Mn4Co3 (I4/mmm) | r²SCAN, from the Fermi surface | mean plasma frequency 2.01 eV
Al₄C₂SeS (No. 82), pair: S Se | PET-MAD, in a cluster expansion on structures that the potential relaxed and DFT didn't | proportion of antisites at 1000 K predicted by a cluster expansion of machine learning interatomic potential energies 50 % | E_ord (MLIP-CE) -2 meV per atom
CuCrP₂Te₆ (No. 5) | r²SCAN+rVV10 | energy cost of exfoliation per unit area (ΔE_exf) 18.0 meV/Å² | non-dispersion part of the exfoliation energy 3.9 meV/Å²
Mn3CoSi4 (R3) | DFT-PBEsol | shear modulus G 144 GPa | Young's modulus (Y) 356 GPa
Ag₃BiSe₄ (No. 12) | r²SCANh | ρ 7.55 g/cc | formation energy ΔEcp relative to the most competing phases 52 meV per atom
Sr4CdO5 (I4/m) | PBE0 | ΔHf -2.4 eV per atom
Tl₂HgCl₈ (No. 12) | DFT-HSE06 | calculated E_gap 2.6 eV
Ba2ZnIn3 (Cm) | r²SCAN+rVV10 | volume per atom 30 Å3/atom
Ti3Ni4Si4 (Immm) | DFT-r2SCAN | magnetization M 0.0 μ_B/atom
Sc₃PS₂ (No. 71) | DFT-r2SCAN | magnetization M 0.0 μ_B/atom
Ba2CaWO6 (Fm-3m) | r²SCAN+U | ρ 6.65 g/cc | formation energy ΔEcp relative to the most competing phases -69 meV per atom
Sc₃SiN (No. 127) | DFT-r2SCAN | ρ 3.60 g/cc | formation energy ΔEcp relative to the most competing phases 66 meV per atom | crystal binding energy relative to isolated atoms 5.55 eV per atom | D(EF) 0.60 per eV per atom
Li₁₆Tl₁₅CuZn₁₆S₃₂ (No. 1) | r²SCANh | calculated E_gap 2.7 eV
Hf₂CuAl₃ (No. 166) | r²SCAN, from the Fermi surface | mean plasma frequency 3.75 eV
Sr₆NbO₈ (No. 225) | DFT-r2SCAN | calculated E_gap 0.3 eV
CuAsO₄ (No. 15), (010) face | DFT-r2SCAN | r2SCAN-calculated energy of nondissociative adsorption of H₂ -0.06 eV